Al2 As5 B1 In2(11-20) (R3m), thickness t = 6.0 Å / TM / calculated energy gap 0.18 eV